Computed values

Calculations on GeSi2 (P1) with GFN1-xTB (tight binding) yield a calculated maximum bandgap in the neighbourhood of the Fermi energy of 0.280 eV and a calculated HOMO-LUMO gap of 0.280 eV.

Calculations on SnGe2SeTe2 (P3m1) with rSCAN (remark: doubtful: it includes the strain energy of another functional's geometry) yield a formation enthalpy of -0.14 eV per atom.

Calculations on a sheet of NiSe (P4/nmm) (3 layers) with PBE+D3(BJ) yield a work function of 4.82 eV.

Calculations on a 2D slab of PtZnO2 (P4/nmm) (2-layer) with HSE06@PBE yield a calculated bandgap of 2.19 eV.

Calculations on SnSi3 (R3m) with LDA (remark: doubtful: it includes the strain energy of another functional's geometry) yield a formation enthalpy of 0.15 eV per atom.

With PBEsol, we obtain for a (100)-oriented film of CoCu4 (thickness ≈ 7 Å, indexed as {211} in the underlying cubic cell, Ru substituted for the outermost Cu) a net magnetization of 0.37 μB per atom.

With PBE0@PBE, we obtain for SnSi2Ge3 (I-4m2) a calculated lowest direct band-gap energy E_dir of 1.467 eV.

With r2SCAN, we obtain for the (11-20) surface of La2Ni2I (P-6m2) (6.1 Å film) an average DOS within approximately ±0.2 eV of the Fermi level of 0.985 states/eV per atom.

With PET-OMat-S (machine-learned potential), we obtain for SnSi5 (P3m1) a cell volume per atom of 22.7 A^3/atom.

Calculations on the (010) surface plane of Hf4ZnSn (C2/m) (film thickness 7.3 Å) with LDA yield a work function of 3.53 eV.

Experimentally, W (Im-3m) has a mean surface energy of 2.8 J/m² (crystal-vapor). With PBEsol, we obtain for the (110) surface plane of body-centered cubic W (film thickness 15.6 Å) a γ_surf of 3.59 J/m².

With PBE+D3(BJ), we obtain for a neutral boron vacancy in zinc-blende BP (54-atom host supercell, P-rich regime) (remark: doubtful: it includes the strain energy of another functional's geometry) an energy of formation of 2.94 eV.